DFT results

B2GP-PLYP-D3(BJ)//ωB97X-D3(BJ) run on gas-phase dissociative ionization e⁻ + Hf(NH2)(NMe2)3 → Hf(NH2)(NMe2)2 + NMe2⁺ + 2 e⁻ (remark: not checked against measurements; a ground state's spin is unsure; the ion is taken intact, though it has a lower isomer) finished: thermochemical threshold at 0 K = 12.96 eV
r2SCAN+rVV10 run on GaN (wurtzite), Be content 16.7% and Si content 16.7% of cation sites, fully relaxed, single Ga32Be8Si8N48 SQS (remark: not checked against measurements) finished: static relative permittivity ε_r normal to c at constant strain = 9.94, static dielectric constant parallel to c at constant strain, ε_∥^S = 10.83
rev-vdW-DF2 run on atomic carbon adsorbed as a layer on Al/Ru-terminated RuAl(110), simulation cell of 1.01 nm² in the surface plane (remark: not checked against measurements) finished: mean energy of formation per adsorbate from CH4(g) and H2(g) at 1.0 per nm² = 1.25 eV, mean energy of formation per adsorbate from CH4(g) and H2(g) at 3.9 per nm² = 1.19 eV, mean energy of formation per adsorbate from CH4(g) and H2(g) at 4.9 per nm² = 1.46 eV, mean energy of formation per adsorbate from CH4(g) and H2(g) at 5.9 per nm² = 1.66 eV, mean energy of formation per adsorbate from CH4(g) and H2(g) at 7.9 per nm² = 1.90 eV, mean energy of formation per adsorbate from CH4(g) and H2(g) at 8.9 per nm² = 2.06 eV
PBEsol on r2SCAN+rVV10 geometries run on a free-standing (110) film of 8 cation layers cut from tetragonal (P42/nmc) Hf0.5Zr0.5O2, indexed on a 3.6 × 3.6 × 5.2 Å cell, Hf and Zr in alternate planes, with 2 H2O taken up on each face per 26 Å² cell (remark: not checked against measurements; it may have no barrier to the lower form; only metastable) finished: energy measured from the monoclinic (P21/c) bulk and a reservoir of free H2O at 0 K = 42.6 meV per cation
r2SCAN+rVV10 run on one Li atom on free-standing pristine monolayer 1T-ZrS2 (remark: not checked against measurements; may not be converged) finished: cross-layer diffusion barrier starting at the landing site = 3.70 eV
LAK + Boltzmann transport run on H/Ir(100) (fcc) with one H adatom per cell, in-plane cell area 118 Å² (remark: the same calculation in r2SCAN missed its lab check) finished: 1 − p, with p the Fuchs specularity parameter (0 for specular reflection) = 0.316, thickness-normalized surface resistivity contribution, Δρ·t per surface, thick film = 2.37 μΩ cm nm, diffuse surface scattering cross section per defect = 5.9 Å², rise in ρd above the clean-surface value, normalised to one defect per nm² = 0.44 μΩ cm nm
HSE06 on r2SCAN geometries run on a-InGaZnO4 at a low density of 5.53 g/cm³, H atom (neighbours Ga at 1.58 Å (which has 3 O), In at 2.13 Å (4 O); nearest O at 2.59 and 2.79 Å) at an O vacancy holding one H (charge 0; as H on metal; the missing O was bonded to 1 In and 2 Ga; nearest metals Ga at 1.7 Å, In at 2.3 Å, Ga at 2.5 Å, Ga at 3.5 Å and Zn at 3.6 Å) (remark: not checked against measurements; a learned potential made the glass; it may ionize in a larger cell; this form is never the stable one in HSE06) finished: isotropic hyperfine constant A_iso of ¹H = 50.3 MHz, A_min(¹H) (hyperfine principal value of smallest magnitude) = 46.5 MHz, intermediate-magnitude principal value of the ¹H hyperfine tensor = 48.0 MHz, principal hyperfine parameter A_ii of ¹H (largest in magnitude) = 56.4 MHz
DFT-PBEsol run on Sn at the Mo(110)/β-Si3N4(0001) coincidence interface, one impurity atom per 1.05 nm², near-coincidence match of 15:2 surface cells, in-plane rotation 19.5°, misfit accommodated by straining Si3N4 3.6% and 1.5% (remark: the same calculation in r2SCAN missed its lab check; an idealized interface, with no sites tried inside the Si3N4; the fracture surfaces are metastable; includes a transfer of charge that parted faces wouldn't have) finished: Δ(2γ_int) per solute atom in the Rice-Wang model, solute on the Si3N4 fracture surface (negative = embrittling) = -0.33 eV